DFT results

* Ag3Au4 [Immm], (001) surface: r2SCAN surface energy 1.04 J/m^2
* Na2SnTeO6 [P21/c]: r²SCAN, without spin-orbit coupling, over all directions electron effective mass 0.49 m₀
* α-SnF2 [C2/c]: HSE06 calculated band gap 3.80 eV
* Sr9Sn3O2 [P4/mmm]: r²SCAN+rVV10 shear modulus 34 GPa, modulus of elasticity in tension 79 GPa
* NbRe [Cmmm], Sr as a dilute alloying solute: r2SCAN solution energy of Sr 4.84 eV, Sr solution enthalpy at saturation 4.84 eV, Sr impurity relaxation volume Ω_rel 6.8 Å3
* Y8Sc23TcO48 [P2]: r2SCAN E_form -3.74 eV per atom
* FeBe12 [I4/mmm]: PBEsol shear modulus 140 GPa, modulus of elasticity in tension 312 GPa
* Y4As3Se [I4/mmm]: r²SCAN+rVV10 D_calc 5.66 g/cc, energy relative to the most stable decomposition products 1 meV per atom, cohesive energy 5.60 eV per atom, density of states at the Fermi level 0.21 per eV per atom